First-principles data

* C40 niobium disilicide: DFT-r2SCAN formation energy from the elements -0.54 eV/atom [lab value: formation enthalpy -32.1 kcal/mol, or -0.464 eV/atom (298 K)]
* monoclinic CsFeAlH<sub>6</sub> in C2/m, monoclinic: r²SCAN+rVV10 formation energy from the elements -0.23 eV/atom
* Re2IrGaGe4 in P-4n2: DFT-r2SCAN formation energy from the elements -0.04 eV/atom
* orthorhombic WRh<sub>2</sub> in Immm, orthorhombic: DFT-r2SCAN formation energy from the elements -0.18 eV/atom